compound; space group; system; functional; solution energy of Pt relative to its pure element [eV]; dissolution energy of platinum at saturation [eV]; relaxation volume of the Pt solute [Å3]
NbGa3; I4/mmm; dilute Pt solute; DFT (r2SCAN); -1.30; 0.17; 1.4
C49 HfSi2; Cmcm; dilute Pt solute; DFT (r2SCAN); -1.20; 0.58; 1.8